DFT results

gaseous SnCpMe3 by PBE0-D3(BJ) -> minimum Sn-C distance from the central atom to a ligand 2.134 Å, maximum Sn-C distance between the central atom and its ligands 3.627 Å, central Sn atomic charge from intrinsic atomic orbitals 1.22 e, q_Bader(Sn), central atom 1.61 e
gaseous SnMe3(iBu) by PBE0-D3(BJ) -> minimum Sn-C distance from the central atom to a ligand 2.150 Å, maximum Sn-C distance between the central atom and its ligands 2.162 Å, central Sn atomic charge from intrinsic atomic orbitals 1.16 e, q_Bader(Sn), central atom 1.59 e
gaseous SnMe2I2⁺, doublet, rearranged, cation of: diiododimethyltin by ωB97X-D3(BJ) -> distance between the closest pair of tin and carbon atoms 2.102 Å, distance between the closest pair of tin and iodine atoms 2.702 Å
gaseous SnEt2Cl2⁺, doublet, cation of: dichlorodiethyltin by ωB97X-D3(BJ) -> shortest centre–ligand Sn–C bond distance 2.122 Å, maximum centre-to-ligand Sn–C distance 2.416 Å, Sn–Cl distance (center to ligand) 2.265 Å, C–Sn–C angle 102 degrees, smallest angle between Sn–C and Sn–Cl bonds at the same Sn atom 99 degrees, maximum bond angle θ(C-Sn-Cl) 122 degrees
gaseous SnMe3(vinyl)⁺, doublet, cation of: trimethyl(vinyl)tin by ωB97X-D3(BJ) -> shortest centre–ligand Sn–C bond distance 2.080 Å, maximum centre-to-ligand Sn–C distance 2.518 Å, smallest carbon–tin–carbon angle 94 degrees, widest C–Sn–C angle 120 degrees
gaseous SnCp2⁻, doublet, rearranged, anion of: bis(cyclopentadienyl)tin by ωB97X-D3(BJ) -> distance between the closest pair of tin and carbon atoms 2.503 Å
gaseous SnMe3(OSiH3)⁻, doublet, anion of: trimethyl(siloxo)tin by ωB97X-D3(BJ) (remark: the ion is at best metastable) -> shortest centre–ligand Sn–C bond distance 2.171 Å, maximum centre-to-ligand Sn–C distance 2.267 Å, Sn–O separation 2.219 Å, smallest carbon–tin–carbon angle 97 degrees, widest C–Sn–C angle 103 degrees, smallest angle between Sn–C and Sn–O bonds at the same Sn atom 91 degrees
gaseous Sn(allyl)2, name: bis(allyl)tin by ωB97X-D3(BJ) -> shortest centre–ligand Sn–C bond distance 2.222 Å, maximum centre-to-ligand Sn–C distance 4.108 Å, allyl-Sn-allyl angle 79 degrees
gaseous SnMe3(OtBu) by PBE0-D3(BJ) -> minimum Sn-C distance from the central atom to a ligand 2.132 Å, maximum Sn-C distance between the central atom and its ligands 2.143 Å, d(Sn-O), centre to ligand 1.983 Å, central Sn atomic charge from intrinsic atomic orbitals 1.36 e, q_Bader(Sn), central atom 1.81 e
gaseous SnMe2Et, name: ethyldimethyltin by ωB97X-D3(BJ) -> shortest centre–ligand Sn–C bond distance 2.154 Å, maximum centre-to-ligand Sn–C distance 2.162 Å, C–Sn–C angle 107 degrees
gaseous SnMe3(acac)⁻, doublet, anion of: (acetylacetonato)trimethyltin by ωB97X-D3(BJ) -> shortest centre–ligand Sn–C bond distance 2.151 Å, maximum centre-to-ligand Sn–C distance 2.199 Å, shortest centre–ligand Sn–O bond distance 2.048 Å, maximum centre-to-ligand Sn–O distance 2.156 Å, smallest carbon–tin–carbon angle 97 degrees, widest C–Sn–C angle 120 degrees
gaseous SnMe3(NC4H8)⁻, doublet, anion of: trimethyl(pyrrolidino)tin by ωB97X-D3(BJ) (remark: the ion is at best metastable) -> shortest centre–ligand Sn–C bond distance 2.184 Å, maximum centre-to-ligand Sn–C distance 2.282 Å, Sn–N separation 2.223 Å, smallest carbon–tin–carbon angle 95 degrees, widest C–Sn–C angle 103 degrees, smallest angle between Sn–C and Sn–N bonds at the same Sn atom 92 degrees
gaseous SnMe3(vinyl) by PBE0-D3(BJ) -> minimum Sn-C distance from the central atom to a ligand 2.136 Å, maximum Sn-C distance between the central atom and its ligands 2.148 Å, central Sn atomic charge from intrinsic atomic orbitals 1.18 e, q_Bader(Sn), central atom 1.62 e
gaseous SnMe3Et⁺, doublet, cation of: ethyltrimethyltin by ωB97X-D3(BJ) -> shortest centre–ligand Sn–C bond distance 2.106 Å, maximum centre-to-ligand Sn–C distance 2.491 Å, smallest carbon–tin–carbon angle 97 degrees, widest C–Sn–C angle 119 degrees
gaseous SnMe3(NCO)⁺, doublet, cation of: (isocyanato)trimethyltin by ωB97X-D3(BJ) -> shortest centre–ligand Sn–C bond distance 2.093 Å, maximum centre-to-ligand Sn–C distance 2.476 Å, Sn–N separation 1.970 Å, smallest carbon–tin–carbon angle 98 degrees, widest C–Sn–C angle 133 degrees, smallest angle between Sn–C and Sn–N bonds at the same Sn atom 94 degrees
gaseous SnMe3(CH2tBu)⁺, doublet, cation of: trimethyl(neopentyl)tin by ωB97X-D3(BJ) -> shortest centre–ligand Sn–C bond distance 2.108 Å, maximum centre-to-ligand Sn–C distance 2.474 Å, smallest carbon–tin–carbon angle 93 degrees, widest C–Sn–C angle 118 degrees